First-principles data

Within r²SCAN+rVV10, one CH4 molecule in borophosphosilicate glass (Si28B6P4O75, B:P:Si = 3:2:14) (solute at rest in its lowest-energy site in one amorphous cell, centred 2.91 Å from the nearest atom of the solute-free host, minimum solute–host separation r(H–O) = 2.40 Å) (remark: the glass is a bond-switching model) is found to have a 7th highest harmonic vibrational wavenumber of the guest in the rigid glass of 1320 cm-1, a 8th highest harmonic vibrational wavenumber of the guest in the rigid glass of 1310 cm-1, a 9th highest harmonic vibrational wavenumber of the guest in the rigid glass of 1300 cm-1, a 10th highest harmonic vibrational wavenumber of the guest in the rigid glass of 210 cm-1, a 11th highest harmonic vibrational wavenumber of the guest in the rigid glass of 160 cm-1 and a 12th highest harmonic vibrational wavenumber of the guest in the rigid glass of 130 cm-1.
the Σ3 (112)[1-10] symmetric tilt grain boundary in rock-salt TiC was studied in r2SCAN (remark: not checked against measurements), where its separation work equals 4.72 J m⁻².
Within ωB97M-V/C-PCM//B3LYP-D4, the aqueous cleavage of the Ge-S bond of Ge(OH)3-SGeH3 (a cluster model of sulfur-passivated germanium) by H3PO4 (3 further explicit waters, etchant at 1 mol/L, associative path) (remark: this method missed its lab check) is found to have a G(reactant complex) − G(separated reactants) at 25 °C of 38.2 kJ mol⁻¹, a free energy of TS1 (Ge–O formation with H transfer) relative to the isolated reactants at 25 °C of 75.6 kJ mol⁻¹, a free energy ΔG of the reaction intermediate referenced to infinitely separated reactants (adduct, 25 °C) of 20.8 kJ mol⁻¹, a relative Gibbs energy of TS2 (Ge-S cleavage and H transfer, 25 °C, separated reactants = 0) of 84.3 kJ mol⁻¹ and a G(product complex) − G(separated reactants) at 25 °C of 30.1 kJ mol⁻¹.
Within transition-state theory on rev-vdW-DF2//r²SCAN+rVV10, Si2Cl6 adsorbed on a full inhibitor layer of (dimethylamino)trimethylsilane (bound by SiMe3(NMe2) → SiC5H14N* + ½ H2; 2.0 per nm²), less one molecule per cell, on bare (110) face of tungsten (slab cell with a surface area of 1.48 nm²) (remark: not checked against measurements; its electronic state is in doubt; with estimated vibrations) is found to have an Arrhenius desorption activation energy of the intact molecule at 400 °C of 0.65 eV, a base-10 logarithm of the rate constant for desorption of the intact molecule in s⁻¹ at 250 °C of 10.6, a base-10 logarithm of the rate constant for desorption of the intact molecule in s⁻¹ at 400 °C of 12.0 and a base-10 logarithm of the rate constant for desorption of the intact molecule in s⁻¹ at 550 °C of 12.9.
Mo((CH3)3CN)2(HN(CH3)2)(NH) adsorbed on Mo/N-terminated β-Mo2N(001) was studied in optB88-vdW//rev-vdW-DF2 (remark: the same calculation in rev-vdW-DF2 missed its lab check), where its energy of formation from Mo(s), CH4(g), NH3(g) and H2(g) equals 3.60 eV.
CH2/Ru(10-15) was studied in rev-vdW-DF2 (remark: this method missed its lab check), where its formation energy ΔE_f with respect to gaseous CH4 and H2 equals 0.35 eV.
An O atom (bonded to 1 In, 1 Ga and 1 Zn at 1.88 to 2.13 Å) in InGaZnO4 with an amorphous structure (defect-free, melt-quenched sample 7) was studied in r2SCAN (remark: such values missed their lab check; a learned potential made the glass), where its C_Q (e²qQ/h) of ¹⁷O equals 4.26 MHz and its quadrupolar asymmetry parameter η_Q equals 0.49.
The coherent twin boundary on (111) in ZnS [F-43m] (a rotation twin, under 2% tensile biaxial strain in the plane) was studied in LDA on r²SCAN geometries, where its −eΔφ across the fault, going toward the cation face (φ = electrostatic potential) equals 0.016 eV.
Within transition-state theory on rev-vdW-DF2//r²SCAN+rVV10, acetylacetone (enol) adsorbed on bare Mo(110) (1.12 nm² cell) (remark: this method missed its lab check on desorption) is found to have an Arrhenius desorption activation energy of the intact molecule at 250 °C of 2.58 eV, a base-10 logarithm of the rate constant for desorption of the intact molecule in s⁻¹ at 150 °C of -10.4, a base-10 logarithm of the rate constant for desorption of the intact molecule in s⁻¹ at 250 °C of -4.5, a base-10 logarithm of the rate constant for desorption of the intact molecule in s⁻¹ at 350 °C of -0.5 and a base-10 logarithm of the rate constant for desorption of the intact molecule in s⁻¹ at 450 °C of 2.3.
Within rev-vdW-DF2, the band of the symmetric N-H stretch of weakly hydrogen-bonded NH2 bonded to Si (2 modes per cell) at the reacting site before the step N-H* + SiMe2(NMe2)2 → N-SiMe2(NMe2)* + HNMe2 on (0001) surface of β-Si3N4 bearing 6.0 NH2 and 6.0 NH per square nanometer (A_cell = 1.5 nm²) (remark: such values missed their lab check in r2SCAN+rVV10) is found to have a harmonic vibrational frequency (intensity-weighted average) of 3391 cm-1.
dissociative electron capture by gaseous CHF=CH to yield C2H2 and F⁻ (parent molecule: 2-fluorovinyl radical) was studied in ωB97M-V//ωB97X-D3(BJ) (remark: not checked against measurements), where its 0 K thermochemical threshold energy equals -1.36 eV.
Within ωB97X-D3(BJ), gaseous TaF4(SMe)⁻ (doublet, anion of: tetrafluoro(methanethiolato)tantalum) is found to have a highest F Hirshfeld spin population of 0.06 and a Hirshfeld spin population on the methanethiolato ligand of 0.12.